DFT results

We ran DFT (r2SCAN) on ZrN (space group Fm-3m) (under a constant hydrostatic pressure of 4 GPa, in tension along [111], other stresses relaxed, stress and strain counted from the hydrostatic state) (remark: past the first instability in r2SCAN) and found that its Zr-N bond length (most elongated bond of this type) under a tensile strain of 37.5% is 2.537 Å, its Zr-N bond length (most elongated bond of this type) under a tensile strain of 40% is 2.560 Å, its Zr-N bond length (most elongated bond of this type) under a tensile strain of 42.5% is 2.582 Å, its Zr-N bond length (most elongated bond of this type) under a tensile strain of 45% is 2.604 Å and its Zr-N bond length (most elongated bond of this type) under a tensile strain of 47.5% is 2.623 Å.